Ba2CuSi (Amm2) by the RPA on formation and cohesion (on r²SCAN's orbitals) -> RPA energy of formation ΔEf -0.26 eV atom⁻¹, RPA cohesive energy 3.09 eV atom⁻¹
intermetallic Nb4Re (R-3m) by r²SCAN -> O adsorption energy (r2SCAN) -2.587 eV